Relaxed structures from a DFT study of atomic O adsorbed on Ir(111) precovered with 1.9 (Cp) per nm²

They can include metastable forms and reference structures, such as a clean host or a free molecule. Learned potentials proposed many of the starting structures, and made any amorphous part.

A slab (C15H15Ir150O), relaxed in rev-vdW-DF2 with the first 100 atoms held:
181
Lattice="13.643 0 0 -6.8215 11.8152 0 0 0 27.5" pbc="T T F"
Ir 1.364 0.788 6
Ir 4.093 0.788 6
Ir 6.821 0.788 6
Ir 9.55 0.788 6
Ir 12.279 0.788 6
Ir 0 3.151 6
Ir 2.729 3.151 6
Ir 5.457 3.151 6
Ir 8.186 3.151 6
Ir 10.914 3.151 6
Ir -1.364 5.514 6
Ir 1.364 5.514 6
Ir 4.093 5.514 6
Ir 6.822 5.514 6
Ir 9.55 5.514 6
Ir -2.729 7.877 6
Ir 0 7.877 6
Ir 2.729 7.877 6
Ir 5.457 7.877 6
Ir 8.186 7.877 6
Ir -4.093 10.24 6
Ir -1.364 10.24 6
Ir 1.364 10.24 6
Ir 4.093 10.24 6
Ir 6.822 10.24 6
Ir 0 0 8.228
Ir 2.729 0 8.228
Ir 5.457 0 8.228
Ir 8.186 0 8.228
Ir 10.914 0 8.228
Ir -1.364 2.363 8.228
Ir 1.364 2.363 8.228
Ir 4.093 2.363 8.228
Ir 6.822 2.363 8.228
Ir 9.55 2.363 8.228
Ir -2.729 4.726 8.228
Ir 0 4.726 8.228
Ir 2.729 4.726 8.228
Ir 5.457 4.726 8.228
Ir 8.186 4.726 8.228
Ir -4.093 7.089 8.228
Ir -1.364 7.089 8.228
Ir 1.364 7.089 8.228
Ir 4.093 7.089 8.228
Ir 6.821 7.089 8.228
Ir -5.457 9.452 8.228
Ir -2.729 9.452 8.228
Ir 0 9.452 8.228
Ir 2.729 9.452 8.228
Ir 5.457 9.452 8.228
Ir 0 1.575 10.456
Ir 2.729 1.575 10.456
Ir 5.457 1.575 10.456
Ir 8.186 1.575 10.456
Ir 10.914 1.575 10.456
Ir -1.364 3.938 10.456
Ir 1.364 3.938 10.456
Ir 4.093 3.938 10.456
Ir 6.822 3.938 10.456
Ir 9.55 3.938 10.456
Ir -2.729 6.301 10.456
Ir 0 6.301 10.456
Ir 2.729 6.301 10.456
Ir 5.457 6.301 10.456
Ir 8.186 6.301 10.456
Ir -4.093 8.665 10.456
Ir -1.364 8.665 10.456
Ir 1.364 8.665 10.456
Ir 4.093 8.665 10.456
Ir 6.821 8.665 10.456
Ir -5.457 11.027 10.456
Ir -2.729 11.027 10.456
Ir 0 11.027 10.456
Ir 2.729 11.027 10.456
Ir 5.457 11.027 10.456
Ir 1.364 0.788 12.684
Ir 4.093 0.788 12.684
Ir 6.821 0.788 12.684
Ir 9.55 0.788 12.684
Ir 12.279 0.788 12.684
Ir 0 3.151 12.684
Ir 2.729 3.151 12.684
Ir 5.457 3.151 12.684
Ir 8.186 3.151 12.684
Ir 10.914 3.151 12.684
Ir -1.364 5.514 12.684
Ir 1.364 5.514 12.684
Ir 4.093 5.514 12.684
Ir 6.822 5.514 12.684
Ir 9.55 5.514 12.684
Ir -2.729 7.877 12.684
Ir 0 7.877 12.684
Ir 2.729 7.877 12.684
Ir 5.457 7.877 12.684
Ir 8.186 7.877 12.684
Ir -4.093 10.24 12.684
Ir -1.364 10.24 12.684
Ir 1.364 10.24 12.684
Ir 4.093 10.24 12.684
Ir 6.822 10.24 12.684
Ir 0.002 0.025 14.907
Ir 2.723 0.015 14.906
Ir 8.185 0.014 14.912
Ir 10.917 0.016 14.897
Ir 1.362 2.361 14.915
Ir 4.08 2.355 14.912
Ir 6.837 2.36 14.906
Ir 9.548 2.367 14.913
Ir 12.279 2.356 14.927
Ir 0.005 4.731 14.925
Ir 2.716 4.718 14.898
Ir 5.46 4.739 14.909
Ir 8.211 4.712 14.909
Ir 10.911 4.728 14.925
Ir -4.078 7.079 14.898
Ir -1.362 7.089 14.913
Ir 1.343 7.076 14.907
Ir 4.089 7.088 14.885
Ir 6.824 7.087 14.886
Ir -2.715 9.447 14.913
Ir -0.009 9.442 14.904
Ir 2.735 9.447 14.909
Ir 8.175 9.448 14.91
Ir 5.458 9.456 14.884
Ir -1.362 11.814 14.875
Ir -1.362 3.937 17.03
Ir 6.79 3.97 17.042
Ir -4.136 8.68 17.048
Ir 1.406 8.676 17.043
Ir -5.467 10.986 17.045
Ir 2.738 10.984 17.05
Ir 5.455 1.549 17.061
Ir 10.908 1.549 17.143
Ir 1.384 3.949 17.141
Ir 4.13 3.966 17.052
Ir -2.749 6.317 17.144
Ir 2.717 6.284 17.068
Ir 8.206 6.303 17.064
Ir -2.706 11.043 17.061
Ir -0.025 11.042 17.066
Ir 5.446 11.046 17.067
Ir 5.454 6.27 17.15
Ir 4.061 8.684 17.152
Ir 6.85 8.681 17.151
Ir 8.152 1.549 17.272
Ir -0.008 1.561 17.276
Ir 2.769 1.567 17.273
Ir 9.537 3.952 17.279
Ir 0.016 6.305 17.277
Ir -1.381 8.707 17.272
O 5.453 7.879 18.422
C 10.391 1.833 19.194
C 1.397 3.362 19.193
C -2.245 6.624 19.194
C 0.657 1.078 19.312
C 2.147 1.085 19.314
C 9.011 1.263 19.273
C 8.046 2.328 19.313
C 0.213 2.446 19.27
C 2.583 2.454 19.274
C 10.194 3.316 19.272
C 8.788 3.619 19.313
C -0.862 6.054 19.271
C 0.102 7.121 19.312
C -2.05 8.105 19.274
C -0.646 8.409 19.313
H 2.723 0.266 19.745
H 8.832 0.262 19.669
H 7.049 2.24 19.746
H -0.734 2.774 19.698
H 3.538 2.8 19.671
H 10.953 3.971 19.7
H -0.673 5.07 19.698
H -2.827 8.761 19.672
H -0.223 9.317 19.743
H 0.089 0.258 19.754
H 11.149 1.38 19.845
H 1.408 4.244 19.845
H 8.364 4.522 19.756
H -3.015 6.193 19.848
H 1.097 7.038 19.753

A slab (C15H15Ir150O), relaxed in rev-vdW-DF2 with the first 100 atoms held:
181
Lattice="13.643 0 0 -6.8215 11.8152 0 0 0 27.5" pbc="T T F"
Ir 1.364 0.788 6
Ir 4.093 0.788 6
Ir 6.821 0.788 6
Ir 9.55 0.788 6
Ir 12.279 0.788 6
Ir 0 3.151 6
Ir 2.729 3.151 6
Ir 5.457 3.151 6
Ir 8.186 3.151 6
Ir 10.914 3.151 6
Ir -1.364 5.514 6
Ir 1.364 5.514 6
Ir 4.093 5.514 6
Ir 6.822 5.514 6
Ir 9.55 5.514 6
Ir -2.729 7.877 6
Ir 0 7.877 6
Ir 2.729 7.877 6
Ir 5.457 7.877 6
Ir 8.186 7.877 6
Ir -4.093 10.24 6
Ir -1.364 10.24 6
Ir 1.364 10.24 6
Ir 4.093 10.24 6
Ir 6.822 10.24 6
Ir 0 0 8.228
Ir 2.729 0 8.228
Ir 5.457 0 8.228
Ir 8.186 0 8.228
Ir 10.914 0 8.228
Ir -1.364 2.363 8.228
Ir 1.364 2.363 8.228
Ir 4.093 2.363 8.228
Ir 6.822 2.363 8.228
Ir 9.55 2.363 8.228
Ir -2.729 4.726 8.228
Ir 0 4.726 8.228
Ir 2.729 4.726 8.228
Ir 5.457 4.726 8.228
Ir 8.186 4.726 8.228
Ir -4.093 7.089 8.228
Ir -1.364 7.089 8.228
Ir 1.364 7.089 8.228
Ir 4.093 7.089 8.228
Ir 6.821 7.089 8.228
Ir -5.457 9.452 8.228
Ir -2.729 9.452 8.228
Ir 0 9.452 8.228
Ir 2.729 9.452 8.228
Ir 5.457 9.452 8.228
Ir 0 1.575 10.456
Ir 2.729 1.575 10.456
Ir 5.457 1.575 10.456
Ir 8.186 1.575 10.456
Ir 10.914 1.575 10.456
Ir -1.364 3.938 10.456
Ir 1.364 3.938 10.456
Ir 4.093 3.938 10.456
Ir 6.822 3.938 10.456
Ir 9.55 3.938 10.456
Ir -2.729 6.301 10.456
Ir 0 6.301 10.456
Ir 2.729 6.301 10.456
Ir 5.457 6.301 10.456
Ir 8.186 6.301 10.456
Ir -4.093 8.665 10.456
Ir -1.364 8.665 10.456
Ir 1.364 8.665 10.456
Ir 4.093 8.665 10.456
Ir 6.821 8.665 10.456
Ir -5.457 11.027 10.456
Ir -2.729 11.027 10.456
Ir 0 11.027 10.456
Ir 2.729 11.027 10.456
Ir 5.457 11.027 10.456
Ir 1.364 0.788 12.684
Ir 4.093 0.788 12.684
Ir 6.821 0.788 12.684
Ir 9.55 0.788 12.684
Ir 12.279 0.788 12.684
Ir 0 3.151 12.684
Ir 2.729 3.151 12.684
Ir 5.457 3.151 12.684
Ir 8.186 3.151 12.684
Ir 10.914 3.151 12.684
Ir -1.364 5.514 12.684
Ir 1.364 5.514 12.684
Ir 4.093 5.514 12.684
Ir 6.822 5.514 12.684
Ir 9.55 5.514 12.684
Ir -2.729 7.877 12.684
Ir 0 7.877 12.684
Ir 2.729 7.877 12.684
Ir 5.457 7.877 12.684
Ir 8.186 7.877 12.684
Ir -4.093 10.24 12.684
Ir -1.364 10.24 12.684
Ir 1.364 10.24 12.684
Ir 4.093 10.24 12.684
Ir 6.822 10.24 12.684
Ir 2.727 0.003 14.908
Ir 8.182 0.015 14.907
Ir 1.381 2.354 14.905
Ir 4.08 2.36 14.917
Ir 6.832 2.354 14.908
Ir 9.546 2.366 14.914
Ir 12.268 2.355 14.906
Ir 0.003 4.724 14.892
Ir 2.733 4.733 14.898
Ir 5.463 4.739 14.912
Ir 8.195 4.716 14.899
Ir 10.899 4.718 14.907
Ir -1.362 7.089 14.891
Ir 1.379 7.104 14.923
Ir 4.096 7.09 14.914
Ir 6.804 7.081 14.908
Ir 9.547 7.088 14.886
Ir 5.448 9.446 14.907
Ir -5.466 9.468 14.915
Ir -2.731 9.466 14.897
Ir -0.003 9.455 14.883
Ir 2.743 9.45 14.907
Ir -6.813 11.808 14.908
Ir -1.356 11.809 14.917
Ir 4.078 11.813 14.921
Ir -0.017 1.599 17.047
Ir 5.473 1.576 17.047
Ir 6.809 3.951 17.041
Ir 6.843 8.667 17.049
Ir 10.938 1.561 17.146
Ir 1.352 3.95 17.069
Ir 4.095 3.925 17.061
Ir -1.331 3.963 17.053
Ir -2.726 6.322 17.078
Ir -0.008 6.302 17.07
Ir 2.7 6.294 17.138
Ir 8.208 6.311 17.056
Ir -4.094 8.628 17.052
Ir -1.399 8.633 17.071
Ir 1.316 8.654 17.101
Ir -2.706 11.011 17.128
Ir -0.032 11.037 17.148
Ir 2.745 11.008 17.107
Ir 5.442 11.036 17.061
Ir 2.726 1.605 17.273
Ir 8.17 1.607 17.27
Ir 9.574 3.978 17.268
Ir 5.478 6.271 17.277
Ir 4.119 8.666 17.261
Ir -5.476 11.008 17.27
O 1.339 10.237 18.443
C 10.412 1.861 19.194
C 3.209 6.597 19.193
C -3.199 11.307 19.184
C 3.418 0.971 19.267
C 2.011 1.266 19.314
C 9.014 1.331 19.276
C 8.086 2.426 19.316
C 10.262 3.347 19.27
C 8.868 3.694 19.316
C 4.571 5.989 19.275
C 5.568 7.025 19.318
C 3.445 8.073 19.273
C 4.855 8.333 19.314
C -4.574 10.727 19.266
C -5.547 11.786 19.313
H 8.793 0.339 19.672
H 4.189 1.631 19.669
H 7.087 2.367 19.748
H 11.059 3.985 19.655
H 4.725 4.981 19.667
H 2.689 8.756 19.662
H 5.299 9.231 19.745
H -4.745 9.724 19.66
H 11.17 1.396 19.838
H 1.586 2.167 19.759
H 8.479 4.612 19.758
H 2.42 6.172 19.824
H 6.557 6.914 19.763
H -2.419 10.862 19.814
H -6.536 11.693 19.763

A slab (C15H15Ir150O), relaxed in rev-vdW-DF2 with the first 100 atoms held:
181
Lattice="13.643 0 0 -6.8215 11.8152 0 0 0 27.5" pbc="T T F"
Ir 1.364 0.788 6
Ir 4.093 0.788 6
Ir 6.821 0.788 6
Ir 9.55 0.788 6
Ir 12.279 0.788 6
Ir 0 3.151 6
Ir 2.729 3.151 6
Ir 5.457 3.151 6
Ir 8.186 3.151 6
Ir 10.914 3.151 6
Ir -1.364 5.514 6
Ir 1.364 5.514 6
Ir 4.093 5.514 6
Ir 6.822 5.514 6
Ir 9.55 5.514 6
Ir -2.729 7.877 6
Ir 0 7.877 6
Ir 2.729 7.877 6
Ir 5.457 7.877 6
Ir 8.186 7.877 6
Ir -4.093 10.24 6
Ir -1.364 10.24 6
Ir 1.364 10.24 6
Ir 4.093 10.24 6
Ir 6.822 10.24 6
Ir 0 0 8.228
Ir 2.729 0 8.228
Ir 5.457 0 8.228
Ir 8.186 0 8.228
Ir 10.914 0 8.228
Ir -1.364 2.363 8.228
Ir 1.364 2.363 8.228
Ir 4.093 2.363 8.228
Ir 6.822 2.363 8.228
Ir 9.55 2.363 8.228
Ir -2.729 4.726 8.228
Ir 0 4.726 8.228
Ir 2.729 4.726 8.228
Ir 5.457 4.726 8.228
Ir 8.186 4.726 8.228
Ir -4.093 7.089 8.228
Ir -1.364 7.089 8.228
Ir 1.364 7.089 8.228
Ir 4.093 7.089 8.228
Ir 6.821 7.089 8.228
Ir -5.457 9.452 8.228
Ir -2.729 9.452 8.228
Ir 0 9.452 8.228
Ir 2.729 9.452 8.228
Ir 5.457 9.452 8.228
Ir 0 1.575 10.456
Ir 2.729 1.575 10.456
Ir 5.457 1.575 10.456
Ir 8.186 1.575 10.456
Ir 10.914 1.575 10.456
Ir -1.364 3.938 10.456
Ir 1.364 3.938 10.456
Ir 4.093 3.938 10.456
Ir 6.822 3.938 10.456
Ir 9.55 3.938 10.456
Ir -2.729 6.301 10.456
Ir 0 6.301 10.456
Ir 2.729 6.301 10.456
Ir 5.457 6.301 10.456
Ir 8.186 6.301 10.456
Ir -4.093 8.665 10.456
Ir -1.364 8.665 10.456
Ir 1.364 8.665 10.456
Ir 4.093 8.665 10.456
Ir 6.821 8.665 10.456
Ir -5.457 11.027 10.456
Ir -2.729 11.027 10.456
Ir 0 11.027 10.456
Ir 2.729 11.027 10.456
Ir 5.457 11.027 10.456
Ir 1.364 0.788 12.684
Ir 4.093 0.788 12.684
Ir 6.821 0.788 12.684
Ir 9.55 0.788 12.684
Ir 12.279 0.788 12.684
Ir 0 3.151 12.684
Ir 2.729 3.151 12.684
Ir 5.457 3.151 12.684
Ir 8.186 3.151 12.684
Ir 10.914 3.151 12.684
Ir -1.364 5.514 12.684
Ir 1.364 5.514 12.684
Ir 4.093 5.514 12.684
Ir 6.822 5.514 12.684
Ir 9.55 5.514 12.684
Ir -2.729 7.877 12.684
Ir 0 7.877 12.684
Ir 2.729 7.877 12.684
Ir 5.457 7.877 12.684
Ir 8.186 7.877 12.684
Ir -4.093 10.24 12.684
Ir -1.364 10.24 12.684
Ir 1.364 10.24 12.684
Ir 4.093 10.24 12.684
Ir 6.822 10.24 12.684
Ir 8.191 0.009 14.893
Ir 10.908 0.008 14.937
Ir 1.367 2.373 14.902
Ir 4.096 2.377 14.908
Ir 6.827 2.366 14.895
Ir 9.559 2.365 14.914
Ir 12.264 2.355 14.909
Ir 0.012 4.712 14.917
Ir 2.728 4.724 14.91
Ir 5.448 4.713 14.913
Ir 8.2 4.724 14.912
Ir 10.9 4.715 14.907
Ir -4.09 7.102 14.905
Ir -1.363 7.086 14.89
Ir 1.374 7.099 14.917
Ir 4.092 7.08 14.897
Ir 6.822 7.095 14.9
Ir -2.745 9.447 14.902
Ir 5.466 9.45 14.902
Ir -5.455 9.455 14.91
Ir 0 9.452 14.886
Ir 2.731 9.451 14.886
Ir -6.81 11.813 14.913
Ir -4.105 11.811 14.911
Ir -1.353 11.809 14.909
Ir 2.725 1.564 17.047
Ir 8.19 6.29 17.05
Ir -2.686 11.047 17.04
Ir 0.005 1.575 17.061
Ir 5.473 1.556 17.063
Ir 8.17 1.594 17.132
Ir 6.808 3.948 17.052
Ir -1.352 3.954 17.053
Ir -2.715 6.314 17.067
Ir -0.026 6.328 17.05
Ir 2.727 6.335 17.128
Ir 5.481 6.311 17.055
Ir -1.384 8.631 17.068
Ir 1.358 8.648 17.149
Ir 4.122 8.64 17.07
Ir 2.746 10.987 17.097
Ir 5.436 11.029 17.052
Ir 6.8 8.65 17.156
Ir -0.036 11.043 17.152
Ir 10.926 1.551 17.281
Ir 1.34 3.929 17.267
Ir 4.121 3.937 17.275
Ir 9.545 3.969 17.28
Ir -4.076 8.646 17.278
Ir -5.465 11.049 17.274
O 1.346 10.248 18.443
C 8.659 1.856 19.191
C 2.72 5.761 19.185
C 7.315 8.947 19.201
C 10.039 1.286 19.281
C 11.002 2.352 19.323
C 8.852 3.336 19.279
C 1.986 3.48 19.314
C 3.477 3.487 19.318
C 10.256 3.643 19.322
C 1.539 4.846 19.264
C 3.908 4.858 19.272
C 8.696 8.376 19.281
C -3.982 9.44 19.317
C 7.511 10.429 19.277
C -4.727 10.731 19.315
H 10.216 0.288 19.683
H 8.075 3.993 19.674
H 0.582 5.189 19.661
H 4.863 5.207 19.668
H 8.879 7.378 19.683
H 6.738 11.083 19.684
H 7.878 1.399 19.811
H 11.994 2.267 19.768
H 1.417 2.665 19.764
H 4.054 2.675 19.762
H 10.677 4.547 19.764
H 2.713 6.658 19.816
H 6.544 8.504 19.843
H -2.985 9.355 19.751
H -4.3 11.633 19.755

A slab (C15H15Ir150O), relaxed in rev-vdW-DF2 with the first 100 atoms held:
181
Lattice="13.643 0 0 -6.8215 11.8152 0 0 0 27.5" pbc="T T F"
Ir 1.364 0.788 6
Ir 4.093 0.788 6
Ir 6.821 0.788 6
Ir 9.55 0.788 6
Ir 12.279 0.788 6
Ir 0 3.151 6
Ir 2.729 3.151 6
Ir 5.457 3.151 6
Ir 8.186 3.151 6
Ir 10.914 3.151 6
Ir -1.364 5.514 6
Ir 1.364 5.514 6
Ir 4.093 5.514 6
Ir 6.822 5.514 6
Ir 9.55 5.514 6
Ir -2.729 7.877 6
Ir 0 7.877 6
Ir 2.729 7.877 6
Ir 5.457 7.877 6
Ir 8.186 7.877 6
Ir -4.093 10.24 6
Ir -1.364 10.24 6
Ir 1.364 10.24 6
Ir 4.093 10.24 6
Ir 6.822 10.24 6
Ir 0 0 8.228
Ir 2.729 0 8.228
Ir 5.457 0 8.228
Ir 8.186 0 8.228
Ir 10.914 0 8.228
Ir -1.364 2.363 8.228
Ir 1.364 2.363 8.228
Ir 4.093 2.363 8.228
Ir 6.822 2.363 8.228
Ir 9.55 2.363 8.228
Ir -2.729 4.726 8.228
Ir 0 4.726 8.228
Ir 2.729 4.726 8.228
Ir 5.457 4.726 8.228
Ir 8.186 4.726 8.228
Ir -4.093 7.089 8.228
Ir -1.364 7.089 8.228
Ir 1.364 7.089 8.228
Ir 4.093 7.089 8.228
Ir 6.821 7.089 8.228
Ir -5.457 9.452 8.228
Ir -2.729 9.452 8.228
Ir 0 9.452 8.228
Ir 2.729 9.452 8.228
Ir 5.457 9.452 8.228
Ir 0 1.575 10.456
Ir 2.729 1.575 10.456
Ir 5.457 1.575 10.456
Ir 8.186 1.575 10.456
Ir 10.914 1.575 10.456
Ir -1.364 3.938 10.456
Ir 1.364 3.938 10.456
Ir 4.093 3.938 10.456
Ir 6.822 3.938 10.456
Ir 9.55 3.938 10.456
Ir -2.729 6.301 10.456
Ir 0 6.301 10.456
Ir 2.729 6.301 10.456
Ir 5.457 6.301 10.456
Ir 8.186 6.301 10.456
Ir -4.093 8.665 10.456
Ir -1.364 8.665 10.456
Ir 1.364 8.665 10.456
Ir 4.093 8.665 10.456
Ir 6.821 8.665 10.456
Ir -5.457 11.027 10.456
Ir -2.729 11.027 10.456
Ir 0 11.027 10.456
Ir 2.729 11.027 10.456
Ir 5.457 11.027 10.456
Ir 1.364 0.788 12.684
Ir 4.093 0.788 12.684
Ir 6.821 0.788 12.684
Ir 9.55 0.788 12.684
Ir 12.279 0.788 12.684
Ir 0 3.151 12.684
Ir 2.729 3.151 12.684
Ir 5.457 3.151 12.684
Ir 8.186 3.151 12.684
Ir 10.914 3.151 12.684
Ir -1.364 5.514 12.684
Ir 1.364 5.514 12.684
Ir 4.093 5.514 12.684
Ir 6.822 5.514 12.684
Ir 9.55 5.514 12.684
Ir -2.729 7.877 12.684
Ir 0 7.877 12.684
Ir 2.729 7.877 12.684
Ir 5.457 7.877 12.684
Ir 8.186 7.877 12.684
Ir -4.093 10.24 12.684
Ir -1.364 10.24 12.684
Ir 1.364 10.24 12.684
Ir 4.093 10.24 12.684
Ir 6.822 10.24 12.684
Ir 2.737 0.007 14.918
Ir 8.188 0.015 14.915
Ir 1.371 2.357 14.886
Ir 4.103 2.356 14.895
Ir 6.827 2.366 14.915
Ir 9.529 2.351 14.903
Ir 12.279 2.357 14.884
Ir 0.015 4.719 14.903
Ir 2.735 4.725 14.884
Ir 5.462 4.716 14.937
Ir 8.169 4.719 14.908
Ir 10.908 4.731 14.901
Ir -4.094 7.11 14.904
Ir -1.365 7.111 14.904
Ir 1.365 7.093 14.882
Ir 4.094 7.105 14.914
Ir 6.824 7.094 14.899
Ir -0.015 9.447 14.91
Ir 2.744 9.446 14.904
Ir 8.189 9.443 14.934
Ir -2.732 9.455 14.913
Ir 5.455 9.454 14.912
Ir -1.367 11.814 14.915
Ir 4.108 11.804 14.903
Ir 6.813 11.803 14.916
Ir -2.732 6.267 17.045
Ir 0.038 11.007 17.038
Ir 2.72 11.034 17.041
Ir -5.456 11.078 17.041
Ir -0.04 1.583 17.076
Ir 2.722 1.563 17.14
Ir 5.471 1.567 17.133
Ir 10.935 1.597 17.058
Ir -1.355 3.942 17.064
Ir 4.067 3.965 17.092
Ir 9.589 3.953 17.052
Ir 0.022 6.278 17.061
Ir 2.702 6.332 17.072
Ir 5.449 6.284 17.055
Ir 8.182 6.309 17.065
Ir 1.36 8.642 17.063
Ir 6.817 8.645 17.141
Ir -2.737 11.047 17.134
Ir 1.327 3.959 17.159
Ir 8.216 1.559 17.278
Ir 6.807 3.971 17.269
Ir -4.105 8.647 17.267
Ir 4.064 8.645 17.282
Ir -1.327 8.652 17.274
Ir 5.461 11.056 17.285
O 2.715 3.148 18.445
C 5.954 1.861 19.189
C 6.315 8.943 19.196
C -2.714 10.463 19.187
C 7.334 1.288 19.278
C 8.3 2.353 19.314
C 6.151 3.341 19.276
C 7.554 3.643 19.313
C -3.447 8.181 19.311
C -1.957 8.187 19.313
C 4.934 8.372 19.279
C 3.968 9.437 19.317
C -3.893 9.546 19.264
C -1.525 9.559 19.27
C 6.119 10.427 19.28
C 4.712 10.728 19.318
H 7.52 0.294 19.687
H 5.376 3.994 19.679
H 7.978 4.548 19.749
H 4.751 7.374 19.681
H -4.839 9.887 19.679
H -0.57 9.899 19.674
H 6.877 11.092 19.694
H 5.174 1.425 19.826
H 9.294 2.272 19.756
H -4.014 7.361 19.754
H -1.38 7.372 19.751
H 7.075 8.489 19.844
H 2.974 9.345 19.756
H -2.73 11.347 19.835
H 4.295 11.631 19.763

A slab (C15H15Ir150), relaxed in rev-vdW-DF2 with the first 100 atoms held:
180
Lattice="13.643 0 0 -6.8215 11.8152 0 0 0 27.5" pbc="T T F"
Ir 1.364 0.788 6
Ir 4.093 0.788 6
Ir 6.821 0.788 6
Ir 9.55 0.788 6
Ir 12.279 0.788 6
Ir 0 3.151 6
Ir 2.729 3.151 6
Ir 5.457 3.151 6
Ir 8.186 3.151 6
Ir 10.914 3.151 6
Ir -1.364 5.514 6
Ir 1.364 5.514 6
Ir 4.093 5.514 6
Ir 6.822 5.514 6
Ir 9.55 5.514 6
Ir -2.729 7.877 6
Ir 0 7.877 6
Ir 2.729 7.877 6
Ir 5.457 7.877 6
Ir 8.186 7.877 6
Ir -4.093 10.24 6
Ir -1.364 10.24 6
Ir 1.364 10.24 6
Ir 4.093 10.24 6
Ir 6.822 10.24 6
Ir 0 0 8.228
Ir 2.729 0 8.228
Ir 5.457 0 8.228
Ir 8.186 0 8.228
Ir 10.914 0 8.228
Ir -1.364 2.363 8.228
Ir 1.364 2.363 8.228
Ir 4.093 2.363 8.228
Ir 6.822 2.363 8.228
Ir 9.55 2.363 8.228
Ir -2.729 4.726 8.228
Ir 0 4.726 8.228
Ir 2.729 4.726 8.228
Ir 5.457 4.726 8.228
Ir 8.186 4.726 8.228
Ir -4.093 7.089 8.228
Ir -1.364 7.089 8.228
Ir 1.364 7.089 8.228
Ir 4.093 7.089 8.228
Ir 6.821 7.089 8.228
Ir -5.457 9.452 8.228
Ir -2.729 9.452 8.228
Ir 0 9.452 8.228
Ir 2.729 9.452 8.228
Ir 5.457 9.452 8.228
Ir 0 1.575 10.456
Ir 2.729 1.575 10.456
Ir 5.457 1.575 10.456
Ir 8.186 1.575 10.456
Ir 10.914 1.575 10.456
Ir -1.364 3.938 10.456
Ir 1.364 3.938 10.456
Ir 4.093 3.938 10.456
Ir 6.822 3.938 10.456
Ir 9.55 3.938 10.456
Ir -2.729 6.301 10.456
Ir 0 6.301 10.456
Ir 2.729 6.301 10.456
Ir 5.457 6.301 10.456
Ir 8.186 6.301 10.456
Ir -4.093 8.665 10.456
Ir -1.364 8.665 10.456
Ir 1.364 8.665 10.456
Ir 4.093 8.665 10.456
Ir 6.821 8.665 10.456
Ir -5.457 11.027 10.456
Ir -2.729 11.027 10.456
Ir 0 11.027 10.456
Ir 2.729 11.027 10.456
Ir 5.457 11.027 10.456
Ir 1.364 0.788 12.684
Ir 4.093 0.788 12.684
Ir 6.821 0.788 12.684
Ir 9.55 0.788 12.684
Ir 12.279 0.788 12.684
Ir 0 3.151 12.684
Ir 2.729 3.151 12.684
Ir 5.457 3.151 12.684
Ir 8.186 3.151 12.684
Ir 10.914 3.151 12.684
Ir -1.364 5.514 12.684
Ir 1.364 5.514 12.684
Ir 4.093 5.514 12.684
Ir 6.822 5.514 12.684
Ir 9.55 5.514 12.684
Ir -2.729 7.877 12.684
Ir 0 7.877 12.684
Ir 2.729 7.877 12.684
Ir 5.457 7.877 12.684
Ir 8.186 7.877 12.684
Ir -4.093 10.24 12.684
Ir -1.364 10.24 12.684
Ir 1.364 10.24 12.684
Ir 4.093 10.24 12.684
Ir 6.822 10.24 12.684
Ir 2.725 0.004 14.912
Ir 5.452 0.002 14.898
Ir 8.181 0.018 14.917
Ir 10.913 0.004 14.901
Ir 1.38 2.355 14.909
Ir 4.078 2.362 14.917
Ir 6.832 2.355 14.91
Ir 9.545 2.365 14.912
Ir 12.271 2.36 14.905
Ir 0.002 4.723 14.893
Ir 2.735 4.729 14.897
Ir 5.464 4.74 14.918
Ir 8.194 4.717 14.902
Ir 10.897 4.719 14.911
Ir -1.364 7.09 14.893
Ir 1.376 7.088 14.9
Ir 4.096 7.091 14.912
Ir 6.806 7.081 14.91
Ir 9.547 7.088 14.891
Ir 5.448 9.445 14.907
Ir -5.466 9.467 14.919
Ir -2.731 9.464 14.897
Ir 0.002 9.454 14.892
Ir 2.746 9.451 14.92
Ir -6.809 11.809 14.909
Ir -0.022 1.596 17.047
Ir 6.81 3.948 17.046
Ir 5.468 1.577 17.051
Ir 10.941 1.563 17.148
Ir 4.094 3.925 17.059
Ir -1.331 3.962 17.053
Ir 1.35 3.957 17.07
Ir -2.725 6.327 17.08
Ir -0.01 6.303 17.076
Ir 2.698 6.288 17.142
Ir 8.207 6.311 17.061
Ir -4.09 8.628 17.053
Ir -1.359 8.659 17.078
Ir 1.325 8.677 17.054
Ir 6.838 8.668 17.053
Ir -2.705 11.01 17.144
Ir -0.015 11.01 17.074
Ir 2.726 11.013 17.059
Ir 5.445 11.037 17.063
Ir 2.733 1.603 17.275
Ir 8.164 1.556 17.276
Ir 9.565 3.969 17.27
Ir 5.472 6.282 17.278
Ir 4.078 8.692 17.271
Ir -5.476 11.008 17.27
C 10.429 1.86 19.192
C 3.199 6.578 19.192
C -3.211 11.304 19.192
C 3.414 0.969 19.274
C 2.008 1.272 19.314
C 9.047 1.291 19.271
C 8.085 2.361 19.314
C 10.238 3.342 19.271
C 8.834 3.648 19.314
C 4.579 6.008 19.276
C 5.543 7.075 19.318
C 3.391 8.059 19.271
C 4.795 8.364 19.316
C -4.589 10.73 19.271
C -5.556 11.794 19.313
H 8.862 0.295 19.676
H 4.186 1.626 19.677
H 11.014 3.999 19.669
H 4.761 5.01 19.678
H 2.613 8.712 19.669
H -4.766 9.73 19.668
H 11.197 1.415 19.837
H 1.585 2.175 19.755
H 7.093 2.274 19.76
H 8.419 4.555 19.755
H 2.423 6.132 19.826
H 6.537 6.992 19.76
H 5.212 9.268 19.76
H -2.435 10.856 19.825
H -6.549 11.707 19.756
